{"formula": "one Ti atom on free-standing monolayer 1T-TiS2 with one S vacancy in the upper face", "case": "at the transition state for passing through", "xc": "r2SCAN+rVV10", "vertical displacement from the sheet midplane, upward positive [Å]": -1.41, "net Bader charge of Ti [e]": 1.47, "Hirshfeld-partitioned spin magnetization on Ti [Bohr magnetons]": 1.13, "N↑ − N↓ [Bohr magnetons]": 4.03, "minimum Ti–S separation [Å]": 2.24, "shortest Ti-Ti separation [Å]": 2.66}
{"formula": "the gas-phase reaction SiH2Br2 → SiH2Br + Br", "xc": "a collision-limit estimate on r2SCAN-D4//PBE0-D3(BJ)", "remark": "not checked against measurements", "log10 of the upper limit to the high-pressure-limit rate constant (s⁻¹) at 200 °C": -24.2, "log10 of the upper limit to the high-pressure-limit rate constant (s⁻¹) at 300 °C": -17.1, "log10 of the upper limit to the high-pressure-limit rate constant (s⁻¹) at 400 °C": -12.0}
{"formula": "hydrogenated amorphous carbon (a-C:H) with 36% H (modelled as C96H54)", "case": "one Kr atom", "xc": "transition-state theory on rev-vdW-DF2 on r2SCAN+rVV10 geometries", "remark": "not checked against measurements; the glass is a bond-switching model; uncertain by an order of magnitude or more; a real film may be far more permeable", "log10 permeability in mol/(m s Pa) at 25 °C (dilute-gas limit, median of 5 cells)": -64.0, "log10 permeability in mol/(m s Pa) at 200 °C (dilute-gas limit, median of 5 cells)": -45.6, "log10 permeability in mol/(m s Pa) at 400 °C (dilute-gas limit, median of 5 cells)": -36.3}
{"formula": "reaction RuCp2* → Ru(cyclo[CCHCHCHCH])(Cp)* + H* on Ru(0001) precovered with 3.8 NH per nm²", "case": "1.59 nm² cell", "xc": "harmonic transition-state theory on r2SCAN+rVV10//rev-vdW-DF2", "remark": "the same calculation in rev-vdW-DF2 missed its lab check on clean surfaces' barriers; any barrier to entering the layer is left out; may be too fast, as any rise to the separated fragments isn't counted", "log10 of the reactive sticking coefficient at 300 °C, neglecting site blocking by the layer": 0.0}
{"formula": "CaGe", "sg": "Cmcm", "case": "r2SCAN structure, axes c < a < b", "xc": "LAK", "G/A (ballistic) across (111) [×10¹⁵ S/m²]": 0.256}
{"formula": "Si–Si bond oxidation by H2O2 in water (SiH2(OH)-Si(SiH3)(GeH3)2 cluster model of SiGe)", "case": "3 further explicit waters, etchant at 1 mol/L, multistep oxidation", "xc": "B3LYP-D4/C-PCM", "remark": "this method missed its lab check", "Gibbs free energy increase at 25 °C between the two points that define the ωB97M-V barrier [kJ mol⁻¹]": 81.1}
{"formula": "O2 on clean Ti(0001)", "case": "coverage 0.84 per nm², reacted: split into 2 × O (on Ti), 1 O-O bond opened", "xc": "RPBE", "remark": "the slab's magnetism is unchecked", "shortest O_ads–Ti_surf bond distance [Å]": 1.94}
{"formula": "cleavage of the CH3CH–H bond in gas-phase C2H5", "case": "parent molecule: ethyl radical", "xc": "CCSD(T)//ωB97X-D3(BJ)", "remark": "not checked against measurements; a ground state's spin is unsure", "0 K bond dissociation energy [eV]": 4.57}
{"formula": "gas-phase IrF6 + TiCl4 ligand-exchange product complex before dissociation into IrClF5 and TiCl3F", "case": "quartet", "xc": "ωB97X-D3(BJ)", "Ir–F distance (bond broken in the reaction) [Å]": 3.60, "Ir-F MBO (bond broken on reaction)": 0.00, "Ti–Cl distance (bond broken in the reaction) [Å]": 3.94, "Ti-Cl MBO (bond broken on reaction)": 0.00, "Ir–Cl distance (bond formed in the reaction) [Å]": 2.27, "Ir-Cl Mayer bond order (bond formed by the reaction)": 0.84}
{"formula": "a-SiO2 with a surface OH coverage of 4.1 per nm²", "case": "reaction O-H* + Zr(NMe2)4 → O-Zr(NMe2)3* + HNMe2 (Zr(NMe2)4 = tetrakis(dimethylamido)zirconium) at a full inhibitor layer of (dimethylamino)trimethylsilane (bound by SiMe3(NMe2) + H* → SiC3H9* + C2H7N; 2.8 per nm²), less one molecule per cell,, 1.45 nm² cell, gas at 10 Pa", "xc": "transition-state theory on ωB97M-V//r2SCAN+rVV10", "remark": "not checked against measurements; one patch of a glass that a learned potential made; the slab has a lower form; with estimated vibrations", "Arrhenius activation energy for product desorption into the gas phase at 250 °C [eV]": 0.83, "common logarithm of k_des in s⁻¹ for the volatile product at 250 °C": 9.4}
{"formula": "Cl/Si(001)-(2×1) with ε∥ = +3.0%", "case": "reaction GeH4(g) + Cl* → H* + GeH3Cl(g) (exchange with a surface group; the two bonds swap partners) at a surface Si atom, 2.51 nm² cell", "xc": "rev-vdW-DF2//r2SCAN+rVV10", "remark": "not checked against measurements", "energy barrier measured from the adsorbed state [eV]": 1.38, "transition state energy with respect to the isolated reactants [eV]": 1.27, "reverse barrier from the adsorbed products [eV]": 1.16, "overall barrier height, largest energy difference between any state and a later, higher one, counting desorption [eV]": 1.38}
{"formula": "third transition state in the aqueous oxidation of the Ge-Si bond of Ge(OSiH3)(SiH3)2-SiH3 (a cluster model of SiGe under its native oxide) by HO2⁻", "case": "3 further explicit waters, etchant at 1 mol/L, multistep oxidation; at this point: Ge-O forms, Ge-Si breaks, O-O breaks and H transfer", "xc": "ωB97M-V/SMD//B3LYP-D4", "Ge(central)–Si(leaving) Wiberg index": 0.35, "charge of the central Ge in Knizia's intrinsic atomic orbital scheme [e]": 0.13, "IAO partial charge of the leaving silicon atom [e]": 0.85, "Ge-O Wiberg bond order (forming bond)": 0.12}
{"formula": "bare Ge(100), with buckled dimers (p(2×2))", "case": "Cl atom (in ClMoO2; bonded to Mo) of the adsorbed product of the step MoO2Cl2 → MoO2Cl* + Cl*, coverage 0.78 per nm²", "xc": "r2SCAN ΔSCF on r2SCAN+rVV10 geometries", "remark": "not checked against measurements; the product may have lower forms; less sure, as electrons probably drifted into a level that the hole pulls down", "Cl 2p3/2 binding energy shift relative to Cl bonded to Mo in gas-phase MoO2Cl2 [eV]": -3.07, "final-state relaxation contribution to the Cl 2p3/2 chemical shift from chlorine bonded to molybdenum in the free MoO2Cl2 molecule [eV]": -2.25}
{"formula": "Sc(acac)2 adsorbed on Al/Sc-terminated Al3Sc(111)", "case": "acac: acetylacetonate", "xc": "rev-vdW-DF2", "Bader net charge Q_ads [e]": -2.46, "adsorption-induced work function shift Δφ for a surface area of 2.03 nm² per adsorbate [eV]": -0.50, "highest-frequency harmonic mode of the adsorbate [1/cm]": 3058}
{"formula": "neutral P atom interacting with a neutral Pb atom in vacuum", "case": "lowest electronic state found, head-on collision, by centre-of-mass energy", "xc": "scalar-relativistic LDA", "remark": "not checked against measurements; lacks spin-orbit coupling, which matters here", "closest-approach distance at 1 eV [Å]": 1.784, "closest-approach distance at 3 eV [Å]": 1.715, "closest-approach distance at 10 eV [Å]": 1.566, "closest-approach distance at 30 eV [Å]": 1.355, "closest-approach distance at 100 eV [Å]": 1.081}
{"formula": "Pt3Ga7", "sg": "Im-3m", "case": "r2SCAN structure", "xc": "r2SCAN + Boltzmann transport with a constant mean free path", "remark": "not checked against measurements", "orbital MR (B ⊥ I, Bλ = 100 T nm, three-axis average) [%]": 3.9, "orbital MR (B ⊥ I, Bλ = 1000 T nm, three-axis average) [%]": 64, "longitudinal orbital magnetoresistance Δρ/ρ at Bℓ = 100 T nm, averaged over three axes [%]": 2.3, "longitudinal orbital magnetoresistance Δρ/ρ at Bℓ = 1000 T nm, averaged over three axes [%]": 35}
{"formula": "gas-phase electron-impact dissociative ionization SiHFBr + e⁻ → Br⁺ + SiHF + 2e⁻", "xc": "r2SCAN-D4//ωB97X-D3(BJ)", "remark": "not checked against measurements", "thermochemical threshold at 0 K [eV]": 14.89}
{"formula": "Al3Zr (zirconium trialuminide)", "sg": "I4/mmm", "case": "0.2 at.% excess Al, D023 structure", "xc": "r2SCAN + transition-state theory with r2SCAN vibrations", "remark": "this method missed its lab check on diffusion in compounds; a lower path may exist", "E_a(D_f.u., ⊥ c, 300 °C) for net transport of whole formula units, non-tracer [eV]": 3.60, "log10 of the mass-transport (not tracer) diffusion coefficient of whole formula units in cm²/s at 100 °C in the basal plane": -50.3, "log10 of the mass-transport (not tracer) diffusion coefficient of whole formula units in cm²/s at 300 °C in the basal plane": -33.7, "log10 of the mass-transport (not tracer) diffusion coefficient of whole formula units in cm²/s at 400 °C in the basal plane": -29.0, "basal-plane Arrhenius prefactor of the formula-unit diffusivity for net mass transport, non-tracer [cm²/s]": 0.008, "activation volume of the effective mass-transport diffusion coefficient of complete formula units, non-tracer, ⊥ c [atomic volumes]": 0.73}
{"formula": "gas-phase reaction Cu(P(CH3)3)Cp → Cu(P(CH3)3) + Cp", "xc": "rev-vdW-DF2//PBE0-D3(BJ)", "remark": "not checked against measurements", "reaction enthalpy at 298 K [kJ mol⁻¹]": 339.2}
{"formula": "gas-phase dissociative ionization e⁻ + AlH2Ph → AlHPh⁺ + H + 2 e⁻", "xc": "ωB97M-V//ωB97X-D3(BJ)", "remark": "not checked against measurements", "thermochemical threshold at 0 K [eV]": 10.03}
{"formula": "amorphous indium gallium zinc oxide with an atomic ratio of In:Ga:Zn = 10:1:1", "case": "O atom (bonded to 2 In and 1 Ga; 2.96 Å from the defect) at interstitial H (charge -1; as H on metal; nearest metals In at 1.8 Å, In at 1.8 Å, In at 3.2 Å, In at 3.3 Å and In at 3.5 Å)", "xc": "HSE06 on r2SCAN geometries", "remark": "such values missed their lab check; a learned potential made the glass; usually not the lowest form at this charge; includes a lasting rearrangement of the glass", "¹⁷O QCC (C_Q) [MHz]": 4.44}
{"formula": "interstitially incorporated H close to where the Al2O3 film meets the 4H-SiC(0001) substrate", "case": "4.8 Å into the 4H-SiC from interface 2, the C face, (000-1), of 4H-SiC against Al2O3, bonded to 1 C + 1 Si at charge +1, bonded to 3 Si at charge -1", "xc": "HSE", "remark": "one site in one model", "net spin moment, q = -1 [Bohr magnetons]": 0.00, "d_min of the H atom (bond to Si, q = -1) [Å]": 1.722, "q_IAO(H), charge state -1 [e]": -0.29}
{"formula": "β-Si3N4(0001) with 6.0 NH2 and 6.0 NH per nm²", "case": "band of the N-H stretch of NH bonded to two Si (one mode per cell) at the reacting site before the step N-HfCl3* + NH3 → N-HfCl2(NH2)* + HCl (earlier: HfCl4 binds at N-H and loses Cl as HCl), 1.5 nm² cell", "xc": "rev-vdW-DF2", "remark": "such values missed their lab check in r2SCAN+rVV10", "vibrational frequency in the harmonic approximation [1/cm]": 3389}
{"formula": "a-SiOCN (11 at.% H, Si40O40N18C10H14 supercell)", "case": "reaction Si-N + H2 → Si-H + H-N of one molecule with one Si-N bond, at one 1.74 Å bond picked for a low transition state, with the attacked Si bonded to 1 O, 1 N and 2 C, and the leaving N to 1 H and 2 Si at angles of 113° and 121° to the bond", "xc": "PBE0-D3(BJ) on r2SCAN+rVV10 geometries", "remark": "not checked against measurements; the glass is a bond-switching model", "energy of the molecular precursor state relative to the gas-phase molecule plus the empty glass [eV]": -0.15}